crystal  space group  system  theory  remark  ω_max(Γ) [1/cm]
triclinic Cd2NiC10N4O8H14Cl4  #2  -  PET-OMat-S (machine-learned potential)  without LO-TO splitting  3382
tetragonal Tl2SbBi  #115  -  PBEsol  without LO-TO splitting  134
cubic CuRuFeAl  #216  -  MACE-MPA-0 (machine-learned potential)  without LO-TO splitting  319
tetragonal CsCuF4  #123  -  LDA  without LO-TO splitting  607
monoclinic Cu4Rh2NiAl7  #12  -  PET-OMat-S (machine-learned potential)  without LO-TO splitting  330
Ga4Al3P2As5  Imm2  -  PET-MAD-S 1.6 (machine-learned potential)  without LO-TO splitting  424
monoclinic In5AlP4Sb2  #6  -  PET-OMAD-S (machine-learned potential)  without LO-TO splitting  407
tetragonal CaPdPtGe2  #119  -  HSE06  without LO-TO splitting  242
rhombohedral Ni2AgIn4  #166  -  SevenNet-0 (machine-learned potential)  without LO-TO splitting  175
Pd2AgSn6  C2/m  -  SevenNet-l3i5 (machine-learned potential)  without LO-TO splitting  133
monoclinic Zr5NbC5  #12  -  PBEsol  without LO-TO splitting  609
trigonal ordered Cd0.5Zn0.5Se  #156  -3.6% (0001) biaxial strain, out-of-plane dimension fixed  PBEsol  without LO-TO splitting  234